ordered In0.5Ga0.5S0.25Se0.75 in No. 156, Mn_In defect (next to 1 In and 3 S), substituted fraction x = 1/8 by rev-vdW-DF2 → total spin moment ms of the cell 3.993 μ_B, maximum atom-resolved spin moment 3.798 μ_B
Ca2Ga2O5 in No. 46, Ge_O defect (4-fold site), substituted fraction x = 1/20 by DFT-LDA → total spin moment ms of the cell 2 μ_B, maximum atom-resolved spin moment 0.991 μ_B
Li4RuH6 in No. 167, V_Li× defect (6-fold site), cell size N_atoms = 44 by r2SCAN meta-GGA → total spin moment ms of the cell 1 μ_B, maximum atom-resolved spin moment 0.272 μ_B
CsCr5S8 in No. 12, Cl_S defect (site 1 of 4), 12.5% Cl substitution by BEEF-vdW (remark: not the ground state) → total spin moment ms of the cell 16 μ_B, maximum atom-resolved spin moment 3.252 μ_B
akimotoite (MgSiO3) in No. 148, Mo_Mg defect, substituted fraction x = 1/8 by WC → total spin moment ms of the cell 2 μ_B, maximum atom-resolved spin moment 1.560 μ_B
Cd6Se5Te in No. 25, V_Cd× defect (site 4 of 4), cell size N_atoms = 24 by DSH (remark: doubtful) → total spin moment ms of the cell 0.500 μ_B, maximum atom-resolved spin moment 0.083 μ_B
Ti2S3 in No. 148, Co_Ti defect (site 2 of 3), substituted fraction x = 1/12 by HSE06 hybrid DFT (remark: doubtful) → total spin moment ms of the cell 1 μ_B
Na2TaVSe4 in No. 187, I_Se defect (3-fold site), substituted fraction x = 1/16 by LC-ωPBE (remark: doubtful) → total spin moment ms of the cell 9 μ_B